Task: estimate the HSE06 on r²SCAN+rVV10 geometries result for Si_Ga at the 180° domain wall parallel to (11-20) in hexagonal wurtzite GaN (armchair IDB, q = +1, 1 defect per 114 Å² of wall, rigid planar wall motion) (remark: not checked against measurements; uncorrected for its images' field, which can attract the wall).
Answer: barrier for the wall to step through the defect (easier direction) 2.820 eV, barrier for the wall to step through the defect (harder direction) 2.820 eV, highest overall climb for the wall to pass the defect (easier direction) 2.820 eV and highest overall climb for the wall to pass the defect (harder direction) 2.820 eV

Task: estimate the r²SCAN+rVV10 result for substitutional La_Hf defect at the (010) 180° domain wall of Pca2_1 HfO2 (tetragonal pattern conserved, polar layers in registry, ε_biax = +1% perpendicular to the polar axis, q = -1, defect at (0, 0, 0) in fractional coordinates of the non-polar parent cell, 53 Å² of wall per defect, O remains in its cation tetrahedron during motion) (remark: not checked against measurements; uncorrected for its images' field, which can attract the wall).
Answer: barrier for the wall to step through the defect (easier direction) 0.226 eV, barrier for the wall to step through the defect (harder direction) 0.452 eV, highest overall climb for the wall to pass the defect (easier direction) 0.561 eV and highest overall climb for the wall to pass the defect (harder direction) 0.585 eV

Task: estimate the LDA on r²SCAN+rVV10 geometries result for In in place of Al at the 180° domain wall on (21-30) in wurtzite AlN (an IDB* with a kink every 2½ cells, whose step moves those kinks, charge 0, one defect per 123 Å² of wall) (remark: not checked against measurements).
Answer: barrier for the wall to step through the defect (easier direction) 1.325 eV, barrier for the wall to step through the defect (harder direction) 1.334 eV, highest overall climb for the wall to pass the defect (easier direction) 1.620 eV, highest overall climb for the wall to pass the defect (harder direction) 1.629 eV and barrier for the same area of wall without the defect 1.448 eV

Q: What does PBEsol on r²SCAN+rVV10 geometries give for F_N at the 180° domain wall parallel to (21-30) in hexagonal wurtzite GaN (IDB* inversion domain boundary, kinks every 2½ unit cells, wall step by motion of these kinks, defect charge +2, 1 defect per 87 Å² of wall) (remark: not checked against measurements; uncorrected for its images' field, which can attract the wall)?
A: The barrier for the wall to step through the defect (easier direction) is 0.665 eV, the barrier for the wall to step through the defect (harder direction) is 0.670 eV, the highest overall climb for the wall to pass the defect (easier direction) is 1.434 eV and the highest overall climb for the wall to pass the defect (harder direction) is 1.518 eV.